compound & symmetry & case & theory & longitudinal modulus, as AMSET was given it [GPa] \\
\hline
Sc₂Se₂S & C2/m, monoclinic & - & strained cells' stresses (r²SCAN) & 107 \\
InSbS₃ & P2₁/m, monoclinic & - & strained cells' stresses (r²SCAN+rVV10) & 68 \\
Cu2Ga2Te3Se & C2 & - & strained cells' stresses (r²SCAN) & 96 \\
LaGaSe₂ & Pm, monoclinic & - & strained cells' stresses (r²SCAN) & 113 \\
Li₂PbGeS₄ & I-42m, tetragonal & temperature: 600, bands: hse06, carriers: holes, doping: 19 & strained cells' stresses (r²SCAN+rVV10) & 79 \\
Si₂TeS₂ & Cc, monoclinic & - & strained cells' stresses (r²SCAN+rVV10) & 21 \\
K₂Sn₂O₃ & I2₁3, cubic & temperature: 900, bands: hse06, carriers: electrons, doping: 19 & strained cells' stresses (r²SCAN+rVV10) & 57 \\
chalcopyrite ZnSnP2 & I-42d & - & strained cells' stresses (r²SCAN) & 132 \\
Bi₃InTe₆ & R3m, rhombohedral & - & strained cells' stresses (r²SCAN+rVV10) & 43 \\
chalcopyrite MgSnAs2 & I-42d & - & strained cells' stresses (r²SCAN+rVV10) & 88 \\
KInTe2 & I4/mcm & - & strained cells' stresses (r²SCAN+rVV10) & 40 \\
CuGaTeS & Cc & - & strained cells' stresses (r²SCAN+rVV10) & 115 \\
MgCd3Te4 & Amm2 & - & strained cells' stresses (r²SCAN+rVV10) & 59 \\
LaBiO₄ & C2/c, monoclinic & - & strained cells' stresses (r²SCAN) & 192 \\
zinc-blende InP & F-43m & temperature: 600, bands: hse06, carriers: holes, doping: 19 & strained cells' stresses (r²SCAN) & 114 \\
PbCu₂O₂ & C2/c, monoclinic & - & strained cells' stresses (r²SCAN+U) & 83 \\
YNiSb & F-43m & temperature: 600, carriers: electrons, doping: 19 & strained cells' stresses (r²SCAN+rVV10) & 186 \\
AgPN₂ & I-42d, tetragonal & temperature: 900, bands: hse06, carriers: holes, doping: 19 & strained cells' stresses (r²SCAN+rVV10) & 321 \\
LiScS₂ & R-3m, rhombohedral & - & strained cells' stresses (r²SCAN) & 111 \\
GeSi₇ & P-43m, cubic & - & strained cells' stresses (r²SCAN) & 184 \\
BeSnP₂ & I-42d, tetragonal & temperature: 600, bands: hse06, carriers: holes, doping: 19 & strained cells' stresses (r²SCAN+rVV10) & 154 \\
Cd₂ZnS₃ & Imm2, orthorhombic & - & strained cells' stresses (r²SCAN+rVV10) & 96 \\
LiBiPd₂O₄ & P4/nmm, tetragonal & - & strained cells' stresses (r²SCAN) & 126 \\
chalcopyrite CuGaS2 & I-42d & - & strained cells' stresses (r²SCAN+rVV10) & 142 \\
stannite CuZn₂GaSe₄ & I-42m, tetragonal & - & strained cells' stresses (r²SCAN) & 110 \\
BaSe₂S & P-42₁m, tetragonal & - & strained cells' stresses (r²SCAN+rVV10) & 66 \\
ZnInGaTe4 & I-4 & - & strained cells' stresses (r²SCAN) & 57 \\
MgZnTeSe & R3m & - & strained cells' stresses (r²SCAN+rVV10) & 77 \\
Ba₂AgInO₄ & P4/mbm, tetragonal & temperature: 600, bands: hse06, carriers: holes, doping: 19 & strained cells' stresses (r²SCAN) & 116 \\
Cu₂Ta₄O₁₁ & C2/c, monoclinic & - & strained cells' stresses (r²SCAN) & 255 \\
Hg₂BeTe₃ & Cmc2₁, orthorhombic & - & strained cells' stresses (r²SCAN) & 72 \\
Ag₂CdGeS₄ & Pna2₁, orthorhombic & - & strained cells' stresses (r²SCAN) & 79 \\